Computed values

the reaction SiH3CH3* → CH3* + SiH3* on Ru/Si-terminated CsCl-type RuSi(110) precovered with 13.4 O per nm², 0.97 nm² cell by harmonic transition-state theory on optB88-vdW//rev-vdW-DF2 (remark: the same calculation in rev-vdW-DF2 missed its lab check on clean surfaces' barriers; the layer has a lower arrangement that the search missed; the surface itself rearranges; counts from the reactant's rearranged layer; the top may be too high, as its layer is in a higher form than the reactant's; may include a further rebuilding of the surface) -> log10 of the reaction probability per collision from the gas (300 °C, if the layer doesn't block it) -35.2
reaction Ru(MeCp)2* → Ru(MeCp)* + (MeCp)* on Ru(0001) precovered with 1.3 (MeCp) per nm², 1.59 nm² surface supercell by harmonic transition-state theory on RPBE//rev-vdW-DF2 (remark: DFT didn't follow the whole path; may be too fast, as any rise to the separated fragments isn't counted) -> log10 of the reaction probability per collision from the gas (300 °C, if the layer doesn't block it) -25.9
reaction Ru(C6H6)(chd)* → Ru(cyclo[CH2CHCHCHCHCH])(C6H6)* + H* on Al-terminated RuAl(100) precovered with 22.3 Ru per nm², 1.61 nm² cell, chd: 1,3-cyclohexadiene by harmonic transition-state theory on r2SCAN+rVV10//rev-vdW-DF2 (remark: the same calculation in rev-vdW-DF2 missed its lab check on clean surfaces' barriers; the barrier may be far too high, as the path may not begin at the reactant's lowest pose; the saddle has no imaginary mode on a rigid slab; the program warned about an electronic state; the search may have missed a lower arrangement of the layer; DFT didn't follow the whole path; may be too fast, as any rise to the separated fragments isn't counted) -> log10 of the reaction probability per collision from the gas (300 °C) 0.0
reaction Rh(acac)(cod)* → Rh(acac)* + cod* on Rh(211) precovered with 5.6 Al per nm², 1.78 nm² cell, acac: acetylacetonate, cod: 1,5-cyclooctadiene by harmonic transition-state theory on rev-vdW-DF2 (remark: this method missed its lab check on clean surfaces' barriers; may be too fast, as any rise to the separated fragments isn't counted) -> log10 of the reaction probability per collision from the gas (300 °C) 0.0
reaction MoHCp(CO)3* → MoH(cyclo[CCHCHCHCH])(CO)3* + H* on Mo(110) precovered with 9.1 CO per nm², 1.75 nm² surface supercell by harmonic transition-state theory on RPBE//rev-vdW-DF2 (remark: the barrier may be too high, as the path starts above the reactants' lowest state; a lower path, on which other bonds change too, may exist; any barrier to entering the layer is left out; may be too fast, as any rise to the separated fragments isn't counted) -> log10 of the reaction probability per collision from the gas (300 °C, if the layer doesn't block it) -29.8
Co(CO)₃(NO)(ads) → Co(CO)₃(ads) + NO(ads) on the Si-terminated (111) surface of CoSi₂ at a N(CH₃)₂ precoverage of 2.7 nm⁻², 1.12 nm² surface supercell by harmonic transition-state theory on optB88-vdW//rev-vdW-DF2 (remark: the same calculation in rev-vdW-DF2 missed its lab check on clean surfaces' barriers; any barrier to entering the layer is left out; DFT didn't follow the whole path; may be too fast, as any rise to the separated fragments isn't counted) -> log10 of the reaction probability per collision from the gas (300 °C, if the layer doesn't block it) -0.4
reaction AlH3(N(CH3)3)* → AlH2(N(CH3)3)* + H* on Al-terminated Al3Ti(110) precovered with 7.1 CH3 per nm², 1.4 nm² surface supercell by harmonic transition-state theory on RPBE//rev-vdW-DF2 (remark: the layer has a lower arrangement that the search missed; the layer rearranges into a higher form than its reference, and a lower one may exist; the search may have missed a lower arrangement of the layer; the layer is metastable; may be too fast, as any rise to the separated fragments isn't counted) -> log10 of the reaction probability per collision from the gas (300 °C, if the layer doesn't block it) -16.1
reaction IrCp(CO)2* → Ir(cyclo[CCHCHCHCH])(CO)2* + H* on Ir(211) precovered with 5.5 H per nm², 1.82 nm² surface supercell by harmonic transition-state theory on optB88-vdW//rev-vdW-DF2 (remark: the same calculation in rev-vdW-DF2 missed its lab check on clean surfaces' barriers; may be too fast, as any rise to the separated fragments isn't counted) -> log10 of the reaction probability per collision from the gas (300 °C, if the layer doesn't block it) 0.0
dissociation of adsorbed SiCl₂ into adsorbed SiCl and adsorbed Cl on the Si-terminated (110) surface of Mo₃Si precovered with 4.4 Cl per nm², 1.35 nm² surface supercell by harmonic transition-state theory on r2SCAN+rVV10//rev-vdW-DF2 (remark: the same calculation in rev-vdW-DF2 missed its lab check on clean surfaces' barriers; any barrier to entering the layer is left out) -> log10 of the reaction probability per collision from the gas (300 °C, if the layer doesn't block it) 0.0
MoF₅(ads) → MoF₄(ads) + F(ads) on tetragonal MoSi₂(112) (Si termination, F precoverage 14.5 nm⁻²), 1.24 nm² surface supercell by harmonic transition-state theory on optB88-vdW//rev-vdW-DF2 (remark: the same calculation in rev-vdW-DF2 missed its lab check on clean surfaces' barriers; the layer has a lower arrangement that the search missed; the surface itself rearranges; counts from the reactant's rearranged layer; the top may be too high, as its layer is in a higher form than the reactant's; may include a further rebuilding of the surface; may be too fast, as any rise to the separated fragments isn't counted) -> log10 of the reaction probability per collision from the gas (300 °C, if the layer doesn't block it) -12.9
reaction ScCp3* → Sc(cyclo[CCHCHCHCH])Cp2* + H* on Al/Sc-terminated Al3Sc(111) precovered with 6.9 H per nm², 2.03 nm² surface supercell by harmonic transition-state theory on RPBE//rev-vdW-DF2 (remark: the surface itself rearranges; the search may have missed a lower arrangement of the layer; any barrier to entering the layer is left out; only an estimate, as no saddle converged; may be too fast, as any rise to the separated fragments isn't counted) -> log10 of the reaction probability per collision from the gas (300 °C, if the layer doesn't block it) -14.9
reaction Al(iPr-amd)(CH3)2* → Al(iPr-amd)(CH3)* + CH3* on Al-terminated θ-CuAl2(001), iPr-amd: N,N'-diisopropylacetamidinate by harmonic transition-state theory on rev-vdW-DF2 (remark: this method missed its lab check on barriers; the barrier may be too low, as DFT didn't follow the whole path) -> log10 of the reaction probability per collision from the gas (300 °C) -2.7
reaction Ni(CH2CHCH2)(Cp)* → Ni(CH2CHCH2)* + (Cp)* on Ni/Si-terminated NiSi(111) precovered with 3.5 CH3 per nm², 1.16 nm² surface supercell by harmonic transition-state theory on rev-vdW-DF2 (remark: this method missed its lab check on clean surfaces' barriers; the barrier may be far too high, as the path may not begin at the reactant's lowest pose; the layer rearranges into a higher form than its reference, and a lower one may exist; may be too fast, as any rise to the separated fragments isn't counted) -> log10 of the reaction probability per collision from the gas (300 °C, if the layer doesn't block it) -2.3
elementary step Si₃H₈* → SiH₃SiHSiH₃* + H* on the Si termination of tetragonal WSi₂(112) at 14.5 nm⁻² F precoverage, 1.24 nm² surface supercell by harmonic transition-state theory on rev-vdW-DF2 (remark: this method missed its lab check on clean surfaces' barriers; the layer has a lower arrangement that the search missed; the surface itself rearranges; counts from the reactant's rearranged layer; the top may be too high, as its layer is in a higher form than the reactant's; may include a further rebuilding of the surface) -> log10 of the reaction probability per collision from the gas (300 °C, if the layer doesn't block it) -7.9